Calculated properties

r2SCAN with HSE06 band edges run on Y(SeO3)F (No. 11), F_O defect, 2e site at (0.08, 0.25, 0.48), most favorable growth conditions for the defect finished: formation energy (charge +1, Fermi level at VBM) = -0.84 eV, formation energy (charge 0, Fermi level at VBM) = 1.40 eV, formation energy (charge -1, Fermi level at VBM) = 4.65 eV
r2SCAN+rVV10 with HSE06 band edges run on Mg2CdTe3 (No. 9), Va_Mg defect, lattice site 4a (0 0.08 0), growth environment most favourable for its incorporation (remark: further charges may be stable) finished: formation energy (charge +3, Fermi level at VBM) = 1.42 eV, formation energy (charge +2, Fermi level at VBM) = 1.41 eV, formation energy (charge 0, Fermi level at VBM) = 2.31 eV, formation energy (charge -1, Fermi level at VBM) = 2.76 eV, formation energy (charge -2, Fermi level at VBM) = 4.09 eV
r2SCAN+rVV10 with HSE06 band edges run on CdI2-type ZrSe2, O_Se defect, growth conditions most conducive to defect formation finished: formation energy (charge 0, Fermi level at VBM) = 0.69 eV
r2SCAN with HSE06 band edges run on RhSbAs (P21/c), Rh vacancy, in the growth that favours it most (remark: further charges may be stable) finished: formation energy (charge +1, Fermi level at VBM) = 2.81 eV, formation energy (charge 0, Fermi level at VBM) = 2.79 eV, formation energy (charge -1, Fermi level at VBM) = 3.22 eV, formation energy (charge -3, Fermi level at VBM) = 4.51 eV
r2SCAN with HSE06 band edges run on ZrO2 (P42/nmc), interstitial Pt, in the growth that favours it most (remark: further charges may be stable) finished: formation energy (charge +5, Fermi level at VBM) = -6.32 eV, formation energy (charge +4, Fermi level at VBM) = -5.07 eV, formation energy (charge +3, Fermi level at VBM) = -2.24 eV, formation energy (charge +2, Fermi level at VBM) = 0.00 eV, formation energy (charge +1, Fermi level at VBM) = 3.79 eV, formation energy (charge 0, Fermi level at VBM) = 6.80 eV
r2SCAN+rVV10 with HSE06 band edges run on gamma-InSe (R3m), P on Se's site, site 3a at 0 0 0.28, in the growth that favours it most finished: formation energy (charge 0, Fermi level at VBM) = 1.47 eV, formation energy (charge -1, Fermi level at VBM) = 1.52 eV
r2SCAN with HSE06 band edges run on HgGa4P4Se (No. 160), P_Se defect, growth conditions most conducive to defect formation finished: formation energy (charge +1, Fermi level at VBM) = 0.82 eV, formation energy (charge -1, Fermi level at VBM) = 1.20 eV
r2SCAN with HSE06 band edges run on Ba2LaAg5S6 (C2/m), Ba on Ag's site, site 4i at 0.36 0 0.04, in the growth that favours it most finished: formation energy (charge +1, Fermi level at VBM) = -0.09 eV, formation energy (charge 0, Fermi level at VBM) = 2.12 eV